chalcopyrite magnesium silicon nitride, under 7.5 GPa | PBE | a-axis length 4.582 Å | cell length c 7.900 Å | calculated density 3.220 g/cc | average distance from each atom to its closest neighbor 1.828 Å | shortest Si–neighbor distance in the first coordination shell 1.745 Å | largest Si–ligand distance in the first coordination shell 1.745 Å [experiment: MgSiN2 (Pna21) at ambient pressure: density 3140 kg/m³ (ceramic, 300 K)]
In$_6$Cr$_2$PtO$_8$ (space group R$\bar{3}$m, no. 166) | PBE+U | a-axis length 7.193 Å | cell length c 17.92 Å